Simulation summary

The (100) surface of Fe3Al2B2 (space group Cmmm) (4.3 Å film) was studied in DFT-HSE06, where its mean density of states in a window of roughly ±0.2 eV centred on E_F equals 0.227 states/eV per atom, its spin polarisation near the Fermi level equals -7.12 % and its highest spin moment of any atom equals 2.934 μB.

Within DFT-r2SCAN, the (11-20) surface of Li3YAs2 (space group P-3m1) (12.6 Å film) is found to have an E_vac − E_VBM of 3.94 eV.